Calculated properties

| Compound | Symmetry | System | Theory | Remark | Result |
|---|---|---|---|---|---|
| RbKAgP | Ama2 | - | PET-OMat-S (machine-learned potential) | - | enthalpy of formation -0.3 eV per atom |
| BaSrO₈ | P2/m | superlattice with 1/1 periodicity | SevenNet-0 (machine-learned potential) | doubtful: it relaxed to a cell whose proportions differ from the given one's by over 8% | enthalpy of formation -1.1 eV per atom |
| Y₂PdAl | Amm2 | - | r²SCAN | - | enthalpy of formation -0.7 eV per atom |
| Rb₂CuAuC₄ | P4/mmm | superlattice with 3/3 periodicity | HSE06 | - | threshold energy for strong absorption (10 per micrometer) 3.199 eV; reflectivity at 589 nm 11.35 %; index of refraction at 589 nm 2.016; optical constant k at λ = 589 nm 0.000; index of refraction at 193 nm 1.287; optical constant k at λ = 193 nm 0.619 |
| LiSeAsS | Pm | - | PBEsol | - | cell parameter a 3.819 Å; lattice parameter b 3.729 Å; unit cell dimension c 5.547 Å; density 4.060 g/cm³; average nearest-neighbor distance 2.398 Å; angle between the a and c axes of the conventional cell 93.13 ° |
| CoSnPb | P4/mbm | superlattice with 1/1 periodicity | PBEsol | - | density of electronic states g(E) within roughly 0.4 eV on either side of the Fermi level 0.743 states/eV per atom |
| CsAuSeS | Pmc2₁ | superlattice with 2/2 periodicity | r²SCAN | - | theoretical electronic band gap 1.2 eV |
| CoPt3Al2 | Cm | - | OFR2 | - | density of electronic states g(E) within roughly 0.4 eV on either side of the Fermi level 0.587 states/eV per atom; near-EF spin polarization -27.82 %; max. atomic spin moment ms 1.166 Bohr magnetons |
| HfNi₂Si₂ | I4/mmm | - | r²SCAN | - | cell volume per atom 13 A^3/atom |
| Pt₂Cu₃Ag₃ | R-3m | superlattice with 1/1 periodicity | PET-OMat-S (machine-learned potential) | - | cell volume per atom 15 A^3/atom |
| NaLiB₂C₂ | P-3m1 | superlattice with 3/3 periodicity | r²SCAN | - | density 2.462 g/cm³; average nearest-neighbor distance 1.899 Å; cell parameter a 2.774 Å; unit cell dimension c 22.95 Å; Li–neighbour distance averaged over the 12 closest atoms 2.369 Å; Na–neighbour distance averaged over the 12 closest atoms 2.624 Å |
| TaNbN₂ | Pbcm | superlattice with 2/2 periodicity | PET-OMat-S (machine-learned potential) | - | compression modulus 336 GPa |